First-principles data

Mo₆TbSe₈ Chevrel phase by r²SCAN → heat of formation -0.84 eV/atom